1. (0001) surface of GaN with three quarters of the outermost gallium atoms bonded to OH and the remainder to H$_2$O, band of the O-H stretch of hydrogen-bonded OH bonded to Ga (one mode per cell), 1.0 nm² cell: r2SCAN+rVV10 (remark: not checked against measurements; the slab has an unscreened polarization field) infrared intensity (per cell, field normal to the surface) 5.7 km/mol
2. neutral Sr atom interacting with a neutral Ru atom in vacuum, lowest electronic state found, relative to the separate atoms: scalar-relativistic Hartree-Fock (remark: not checked against measurements) interaction energy (1.4 Å apart) 31.72 eV, interaction energy (1.5 Å apart) 20.79 eV, interaction energy (1.6 Å apart) 13.97 eV, interaction energy (1.8 Å apart) 6.673 eV, interaction energy (2 Å apart) 3.709 eV, interaction energy (2.2 Å apart) 2.283 eV
3. cubic GaP, point defect Cu$_{i}$, charge +1, no free-carrier scattering, 1e20 defects/cm³: r2SCAN + T-matrix and Boltzmann transport (remark: this method missed its lab check on dopants that give free carriers; the defect's scattering is probably a little low; may not be converged in the phonon mesh) reduction of the lattice thermal conductivity at 300 K 66 %, added thermal resistivity at 300 K 18 m K/kW
4. Si(111):H (1 H per top Si) after H → Cl exchange at 7.8 sites/nm², recoil ejection of SiCl from the surface, kick along the outward normal to the group SiCl as a whole, which has 3 Si-Si bonds to the surface and whose Si lies 2.06 Å below the highest atom, 1.15 nm² cell at 0 K: r2SCAN molecular dynamics (remark: not checked against measurements) outward kinetic energy left to the SiCl once it has escaped (estimated after a recoil of 8.435 eV) 0.13 eV, outward kinetic energy left to the SiCl once it has escaped (estimated after a recoil of 8.899 eV) 0.61 eV
5. clean W(110) surface, reaction HfI4 → HfI3* + I* at a full inhibitor layer of 3-hexyne (bound by hexyne → C6H9* + ½ H2; 3.4 per nm²), less one molecule per cell,, 1.48 nm² cell, gas at 10 Pa: transition-state theory on optB88-vdW//r2SCAN+rVV10 (remark: not checked against measurements; an unconfirmed saddle; with estimated vibrations) log10 of the reverse rate constant in s⁻¹ (250 °C) 10.5, log10 of the reaction probability per collision (250 °C) -0.5
6. Ga$_2$O$_3$ in the amorphous state, O atom (bonded to 3 Ga; 3.19 Å from the defect) at an O vacancy (charge +2; the missing O was bonded to 3 Ga; nearest metals Ga at 1.7 Å, Ga at 2.0 Å, Ga at 2.0 Å, Ga at 3.0 Å and Ga at 3.5 Å): r²SCAN (remark: such values missed their lab check; a learned potential made the glass; includes a lasting rearrangement of the glass) quadrupole coupling C_Q of ¹⁷O 5.58 MHz, field-gradient asymmetry η 0.45
7. zinc-blende InP [F-43m], Na$_{i}$ diffusion, path: the lowest for long-range travel, charge +1: r²SCAN (remark: this method missed its lab check) migration barrier at a hydrostatic volume change of -1.5% 0.921 eV, migration barrier at a hydrostatic volume change of +1.5% 0.882 eV, migration barrier at -2% biaxial strain in the (001) plane in the most favourable orientation 0.919 eV, migration barrier at +2% biaxial strain in the (001) plane in the most favourable orientation 0.872 eV, migration barrier at -1% strain under uniaxial stress along [110] in the most favourable orientation 0.884 eV, migration barrier at +1% strain under uniaxial stress along [110] in the most favourable orientation 0.874 eV
8. otherwise H-terminated Si(110), reaction SiH4(g) → SiH3* + H* (dissociative adsorption; SiH3 goes to the Ge atom and H to the Si atom) at two bonded surface atoms (bare Si and bare Ge), 1.25 nm² cell: RPBE//r2SCAN+rVV10 (remark: r2SCAN+rVV10 missed its lab check on barriers) activation barrier (from the adsorbed state) 0.44 eV, transition-state energy (relative to the separated reactants) 0.61 eV, reverse barrier 1.92 eV, overall barrier (largest rise from any state to a later one) 0.61 eV
9. clean Pt(111) surface, one impact of a neutral 14.3 eV Xe atom, incident at 45° from the normal, on a line that passes 1.09 Å from Pt at the top and 1.00 Å from Pt at the top, slab at 0 K, depths below the host's highest atom, negative above it: r2SCAN molecular dynamics (remark: one trajectory, not a mean) distance from the projectile to its nearest atom (at 1.3 fs) 4.43 Å, distance from the projectile to its nearest atom (at 16.5 fs) 3.95 Å, distance from the projectile to its nearest atom (at 30.6 fs) 3.57 Å, distance from the projectile to its nearest atom (at 44.8 fs) 3.27 Å, distance from the projectile to its nearest atom (at 59 fs) 2.75 Å, distance from the projectile to its nearest atom (at 73.7 fs) 2.20 Å
10. host-atom diffusion along the Σ9 (114)[1-10] symmetric tilt CSL boundary in Al (fcc): r²SCAN (remark: this method missed its lab check) migration barrier of the Al vacancy (along [1-10]) 0.31 eV, migration barrier of the Al vacancy (along [22-1]) 0.73 eV, migration barrier of the Al self-interstitial (along [1-10]) 0.00 eV, migration barrier of the Al self-interstitial (along [22-1]) 2.46 eV
11. clean Mo(110) surface, surface Mo atom (bonded to 10 Mo, and to Cl and Mo of the adsorbate; 0.1 Å above the adsorbate-free surface's top heavy atom; one of 2 alike) beside the adsorbed product of the step MoCl3* → MoCl2* + Cl* (earlier: MoCl5 dissociates at its bond to Cl, then the fragment gives Cl to the face), coverage 0.89 per nm²: RPBE ΔSCF on r2SCAN+rVV10 geometries (remark: its lab check passed, but had no case like this; the product may have lower forms) core-level Mo 3d5/2 binding energy (from the Fermi level, calibrated to one measured line) 227.89 eV, core-level Mo 3d5/2 binding-energy shift (relative to the substrate's own line) -0.01 eV
12. a-InGaO (In:Ga = 2:1), O atom (neighbours Ga at 1.91 Å (which has 4 O), In at 2.15 Å (4 O), In at 2.23 Å (6 O), In at 2.30 Å (5 O); 2.61 Å from the defect) at an O vacancy holding one H (charge -1; as H on metal; the missing O was bonded to 3 In and 1 Ga; nearest metals In at 1.7 Å, Ga at 2.2 Å, In at 2.2 Å, Ga at 2.5 Å and Ga at 3.5 Å): r²SCAN (remark: not checked against measurements; a learned potential made the glass; metals trap two of the electrons, and in HSE06 such forms are almost never as stable as charge +1; without the cell's charged background, about 0.2 eV higher per unit of positive charge; with the core hole its sign may differ) initial-state O 1s binding-energy shift (relative to its element's mean in the defect-free film) 0.45 eV, initial-state O 1s binding-energy shift (relative to the same atom without the defect) 0.67 eV
13. free-standing wz-AlN(11-20) (bulk space group P6_3mc, thickness of 10 cation layers), in-plane lattice relaxed, with areas as cut, bare: one-shot HSE06 on r2SCAN+rVV10 orbitals and geometries (remark: this method missed its lab check; the k-mesh can miss a band edge) ionisation energy (from the bulk band edge, mean of both faces) 6.80 eV
14. α-cristobalite SiO2(101) with 4.9 single silanols per nm², band of the Mo-O stretch of O bonded to Mo and Si (mixed with the Si-O stretch of O bonded to Mo and Si; one mode per cell) at the reacting site after the step O-MoCl4* + NH3 → O-MoCl3(NH2)* + HCl (earlier: MoCl5 binds at O-H and loses Cl as HCl), 1.6 nm² cell: r2SCAN+rVV10 (remark: the product may have lower forms) mean length of the stretching bonds 1.803 Å, Cartesian force constant between the bond's two atoms (along the bond) 28.8 eV/Å², share of the named motion in the band 48 %
15. water-induced Si–Si bond scission in the Si(OH)F$_2$-SiH$_3$ cluster model of silicon in aqueous solution, 3 further explicit waters, in pure water, associative path: PBE0-D3(BJ)/SMD//B3LYP-D4 (remark: this method missed its lab check; the change with temperature is unreliable) log10 of the Eyring rate per bond in s⁻¹ (80 °C, in pure water) -1.9, log10 of the Eyring rate per bond in s⁻¹ (160 °C, in pure water) -0.7
16. the aqueous equilibrium [Pd(H2O)4]²⁺ + C5H7O2⁻ ⇌ [Pd(C5H7O2)(H2O)2]⁺ + 2 H2O, ligand, in any protonation state: acetylacetonate: ωB97M-V/SMD//B3LYP-D4 with 12 explicit outer waters plus a DLPNO-CCSD(T) correction found without them (remark: the same calculation in ωB97M-V/SMD missed its lab check; the method's mean absolute error on like measurements is 2.3 log units; a structure keeps a stray imaginary mode) log10 of the binding constant at 25 °C 16.8